First-principles data

When a Ga atom (bonded to 3 O and 1 H; to 4 O without the defect; 1.43 Å from the defect) at an O vacancy holding one H (charge -1; as H on metal; the missing O was bonded to 2 Ga and 1 Zn; nearest metals Ga at 1.4 Å, Ga at 1.4 Å, Zn at 1.9 Å, Ga at 3.8 Å and In at 3.8 Å) in a-InGaZnO4 at a low density of 5.24 g/cm³ is calculated with DFT (r2SCAN) (remark: such values missed their lab check; a learned potential made the glass; metals trap two of the electrons, and in HSE06 such forms are almost never as stable as charge +1), the ⁷¹Ga quadrupolar coupling constant C_Q is -10.9 MHz and the electric-field-gradient (EFG) asymmetry η is 0.21.